DFT results

Re4S5Se3 (Pm) | PBE+D3(BJ) | shortest center-to-vertex distance in the Re coordination polyhedron: 2.362 Å | longest center-to-vertex distance in the Re coordination polyhedron: 3.052 Å
ReWSe₄ (Cm, No. 8) | PBE+D3(BJ) | shortest center-to-vertex distance in the Re coordination polyhedron: 2.493 Å | longest center-to-vertex distance in the Re coordination polyhedron: 2.537 Å
MoReO₆ (P4/mmm, No. 123), +2% (001) biaxial strain, out-of-plane dimension fixed | LDA (remark: doubtful) | shortest center-to-vertex distance in the Re coordination polyhedron: 1.870 Å | longest center-to-vertex distance in the Re coordination polyhedron: 1.881 Å